Calculations on CH3CCH* -> CH3CC* + H* on γ-TiAl(110) with Al termination with optB88-vdW//rev-vdW-DF2 (remark: the same calculation in rev-vdW-DF2 missed its lab check) yield an activation energy from the adsorbed reactant of 0.54 eV and an Ea,app (from the gas-phase reactant) of -1.89 eV.

With RPBE//rev-vdW-DF2, we obtain for the transfer of one N(CH3)2 group from adsorbed Al(N(CH3)2)2(acac) to the Al/Sc-terminated Al3Sc(111) surface to leave adsorbed Al(N(CH3)2)(acac) (acac: acetylacetonate) (remark: the reactant is unbound in this method, so this means little) an activation energy from the adsorbed reactant of 0.35 eV.

With rev-vdW-DF2, we obtain for the reaction AlH3(N(CH3)3)* → AlH2(N(CH3)3)* + H* on Al/Ni-terminated NiAl(110) precovered with 2.4 acac per nm² (1.64 nm² cell, acac: acetylacetonate) (remark: this method missed its lab check on clean surfaces' barriers) an activation energy from the adsorbed reactant of 0.25 eV and an Ea,app (from the gas-phase reactant) of -1.54 eV.

Calculations on Al(C2H5)3* → Al(C2H5)2* + C2H5* on Al-terminated RuAl(100) with RPBE//rev-vdW-DF2 yield an activation energy from the adsorbed reactant of 0.70 eV and an Ea,app (from the gas-phase reactant) of 0.40 eV.

With optB88-vdW//rev-vdW-DF2, we obtain for the reaction MoO2(CH3C(O)CC(CH3)O)(acac)* → MoO2(acac)* + CH3C(O)CC(CH3)O* on Mo(110) (acac: acetylacetonate) (remark: the same calculation in rev-vdW-DF2 missed its lab check; close to its periodic image, so may depend on the cell's size; the barrier may be too low, as DFT didn't follow the whole path; the barrier may be far too high, as the path may not begin at the reactant's lowest pose) an activation energy from the adsorbed reactant of 0.63 eV.

With RPBE//rev-vdW-DF2, we obtain for SiF2(CH3)2* → SiF2CH3* + CH3* on W(110) (remark: the saddle is mainly another motion than the bond's breaking; the reactant is unbound in this method, so this means little) an activation energy from the adsorbed reactant of 1.11 eV.

Calculations on the reaction Mo((CH3)3CNH)((CH3)3CN)(NH3)* → Mo((CH3)3CN)(NH3)* + (CH3)3CNH* on Mo/N-terminated β-Mo2N(001) with RPBE//rev-vdW-DF2 (remark: the program warned about an electronic state) yield an activation energy from the adsorbed reactant of 1.14 eV.

With rev-vdW-DF2, we obtain for the reaction Zr(MeCp)* → Zr(cyclo[C(CH2)CHCHCHCH])* + H* on Si-terminated ZrSi2(021) (axes c < a < b) (remark: this method missed its lab check; the barrier may be too low, as DFT didn't follow the whole path) an activation energy from the adsorbed reactant of 1.21 eV.

Calculations on the dissociation step Si3H8(a) → SiH3SiH2(a) + SiH3(a) on the Si-terminated C49-TiSi2(021) slab (bulk cell with a < c < b) with optB88-vdW//rev-vdW-DF2 (remark: the same calculation in rev-vdW-DF2 missed its lab check; an adsorbate has partly split; further bonds break past the saddle) yield an activation energy from the adsorbed reactant of 0.17 eV.

With rev-vdW-DF2, we obtain for the reaction SiCl* → Cl* + Si* on Sc/Si-terminated ScSi(010) (axes c < a < b) (remark: this method missed its lab check; a bond is so stretched that an adsorbate may be little more than its pieces) an activation energy from the adsorbed reactant of 0.02 eV.

With optB88-vdW//rev-vdW-DF2, we obtain for the reaction HF* → F* + H* on Al-terminated θ-CuAl2(001) (remark: the same calculation in rev-vdW-DF2 missed its lab check; the saddle is mainly another motion than the bond's breaking) an activation energy from the adsorbed reactant of 0.02 eV and an Ea,app (from the gas-phase reactant) of -0.18 eV.

Calculations on SiH(CH3)3(ads) → SiH(CH3)2(ads) + CH3(ads) on Si-covered Ru(0001), initial Si coverage 11.8 atoms nm⁻² (cell cross-section 1.02 nm^2) with r2SCAN+rVV10//rev-vdW-DF2 (remark: the same calculation in rev-vdW-DF2 missed its lab check on clean surfaces' barriers; the surface itself rearranges; the layer rearranges into a lower form than its reference; the barrier may be too high, as the path starts above the reactants' lowest state; counts from the reactant's rearranged layer; the top may be too high, as its layer is in a higher form than the reactant's) yield an activation energy from the adsorbed reactant of 1.30 eV.